DFT results

AgCaSbO4 (I-4, no. 82) was studied in PBEsol, where its mean electron mass equals 0.48 m_e. Y2SnSe4 (C2/m, no. 12) was studied in PBEsol (remark: doubtful), where its mean electron mass equals 0.34 m_e. Within AK13, PbCd2Hg2Se5 (I-4m2, no. 119) is found to have a mean electron mass of 0.29 m_e. Within PBEsol, YGaO2S (P4mm) is found to have a mean electron mass of 0.25 m_e. Sn2PdTeS4Se (P1, no. 1) was studied in r2SCAN+D3(BJ) (remark: doubtful), where its mean electron mass equals 0.74 m_e. Within PBEsol, MgY2O4 (Cmcm) is found to have a mean electron mass of 0.95 m_e. ordered Cd0.25Hg0.5Mg0.25S (Cm, no. 8) was studied in r2SCAN+rVV10, where its mean electron mass equals 0.13 m_e. Within rev-vdW-DF2, LaH2Br (R-3m, no. 166) is found to have a mean electron mass of 2.90 m_e. Within PBEsol, Ba2AgAsO6 (I4/m, no. 87) is found to have a mean electron mass of 1.73 m_e. Within SCAN, KNa2TlCl4 (P2/m, no. 10) is found to have a mean electron mass of 0.82 m_e. Within TM, SrBi2ZrO6 (R3, no. 146) is found to have a mean electron mass of 0.84 m_e. Within HSEsol+SOC, Al4BAs3Sb2 (Cm, no. 8) is found to have a mean electron mass of 0.29 m_e. Within PBEsol, YIn2AlN4 (Pmm2) is found to have a mean electron mass of 0.18 m_e. BaSbO3 (P-1, no. 2) was studied in LDA (remark: doubtful), where its mean electron mass equals 0.28 m_e. BiSbNb2O8 (I-4, no. 82) was studied in PBEsol, where its mean electron mass equals 0.91 m_e. InGaAlP3 (Imm2, no. 44) was studied in LDA (remark: doubtful), where its mean electron mass equals 0.17 m_e. Within LMBJ, YInO2S (P4mm, no. 99) is found to have a mean electron mass of 0.35 m_e. LaBr2I (Cmcm, no. 63) was studied in PBEsol, where its mean electron mass equals 1.19 m_e. ordered BaSe0.25Te0.75 (Cmmm, no. 65) was studied in r2SCAN (remark: doubtful), where its mean electron mass equals 0.39 m_e. CsK2Co3Se6 (C2/m, no. 12) was studied in r2SCAN (remark: doubtful), where its mean electron mass equals 0.42 m_e. Within PBEsol, K2YBiS4 (P2/m) is found to have a mean electron mass of 0.40 m_e. ScInAu2O6 (P2/m, no. 10) was studied in r2SCAN, where its mean electron mass equals 2.98 m_e. CaMgSe2 (R-3m, no. 166) was studied in HSE06, where its mean electron mass equals 0.40 m_e. lithium magnesium borate (P-1, no. 2) was studied in r2SCAN, where its mean electron mass equals 0.52 m_e. NaAuF6 (R-3, no. 148) was studied in BEEF-vdW (remark: doubtful), where its mean electron mass equals 2.19 m_e. Sr2Ag2SeTeF2 (P4mm, no. 99) was studied in LDA, where its mean electron mass equals 0.19 m_e. Au2HgSiS2Se2 (C2, no. 5) was studied in PBEsol+D3(BJ) (remark: doubtful), where its mean electron mass equals 0.56 m_e. Within r2SCAN, Ba2OPo (P4/nmm, no. 129) is found to have a mean electron mass of 0.36 m_e. Within LDA, In3TeS2 (C2/m, no. 12) is found to have a mean electron mass of 0.10 m_e. Within TASK, ordered In0.5Ga0.25Al0.25Sb (Pm, no. 6) is found to have a mean electron mass of 0.06 m_e. ordered Mg2Si0.5Ge0.5O4 (I-4, no. 82) was studied in MVS, where its mean electron mass equals 0.40 m_e. ordered Al1.5Ga0.5SSe2 (Cm, no. 8) was studied in r2SCAN+D4 (remark: doubtful), where its mean electron mass equals 0.44 m_e.